Simulation summary

Q: What does r2SCAN give for CaBi2O4 (C2/m)?
A: The magnetic moment is 0.0 μB/atom.

Q: What does HSE06 give for Y6WO12 (R-3)?
A: The magnetic moment is 0.0 μB/atom.

Task: estimate the r2SCAN+U result for CaTi2O4-type magnesium chromite.
Answer: magnetic moment 0.0 μB/atom

Task: estimate the r2SCAN result for Nb₃Se₄ (P6₃/m).
Answer: magnetic moment 0.0 μB/atom

Q: What does HSE06 give for La₁₅YMo₈O₄₈ (Cm)?
A: The magnetic moment is 0.0 μB/atom.

Q: What does r2SCAN give for Y2Pt4Ga3 (Cmce)?
A: The magnetic moment is 0.0 μB/atom.

Q: What does r2SCAN+U give for GdMoO₄F (P2₁/c) (remark: the magnetic order is undecided)?
A: The magnetic moment is 0.0 μB/atom.

Task: estimate the HSEsol result for chalcopyrite lithium aluminum telluride.
Answer: magnetic moment 0.0 μB/atom

Task: estimate the r2SCAN result for Zr₁₂AgAl₃ (P4/mmm).
Answer: magnetic moment 0.0 μB/atom

Task: estimate the r2SCAN+rVV10 result for Cu2Sn (P4/nmm).
Answer: magnetic moment 0.0 μB/atom

Task: estimate the r2SCAN result for AgCu₇Sb₈F₄₈ (Fm3̄m) (remark: the magnetic order is undecided).
Answer: magnetic moment 0.0 μB/atom

Task: estimate the HSE06 result for ordered Ta₀.₅Nb₀.₅O₂ (C2/c).
Answer: magnetic moment 0.0 μB/atom

Q: What does r2SCAN give for Mg₅AgGa₂ (I4/mcm)?
A: The magnetic moment is 0.0 μB/atom.

Q: What does r2SCAN+U give for Ba3AgCr4(PO4)8 (P1)?
A: The magnetic moment is 0.1 μB/atom.

Q: What does r2SCAN give for Y₂PtGa₃ (Cm)?
A: The magnetic moment is 0.0 μB/atom.

Q: What does HSE06 give for Ba₂ZnN₂ (I4/mmm)?
A: The magnetic moment is 0.0 μB/atom.